Simulation summary

Calculations on an In atom (bonded to 5 O at 2.01 to 2.21 Å) in reduced-density amorphous InGaZnO4 (ρ = 5.24 g cm⁻³) (sample 2, generated by quenching, no defect introduced) with HSE06 on r2SCAN geometries (remark: such values missed their lab check, which had only other elements; a learned potential made the glass) yield a ¹¹⁵In nuclear quadrupole coupling constant (C_Q) of -377 MHz.